Simulation summary

1. chalcopyrite AgInSe<sub>2</sub>, Nb on the In site (Nb<sub>In</sub>), 1/8 substitution: PBEsol (remark: doubtful: the moment doesn't fit the electron count, so bands are partly filled on this k-mesh) net magnetic moment of the simulation cell (spin only) 1.778 μB, largest local spin magnetic moment μ<sub>spin</sub> 0.979 μB
2. RuNi<sub>2</sub>Cu<sub>2</sub>Al<sub>5</sub>, thin film exposing the (110) face, approximately 8 Å thick, indexed in the ordered unit cell, with Pt on the outermost Al sites: r2SCAN density of states N(E) averaged over approximately E<sub>F</sub> ± 0.2 eV 0.596 states/eV per atom